Calculated properties

- antiparallel bilayer of GaSe-type AlTe on InSe in AbbA CbbC stacking, sites lettered from the bottom, anions in capitals, strained to a common lattice: HSE06-D3(BJ) on r2SCAN+rVV10 geometries (remark: not checked against measurements; sensitive to the layer spacing, which this method didn't relax) energy relative to AbbA BaaB stacking -8.91 meV per unit cell
- antiparallel bilayer of InSe midway between AbbA BaaB and AbbA CbbC stacking, sites lettered from the bottom, anions in capitals: LDA (remark: not checked against measurements) energy relative to AbbA BaaB stacking 16.95 meV per unit cell, spacing of the atomic planes bounding the van der Waals gap 3.041 Å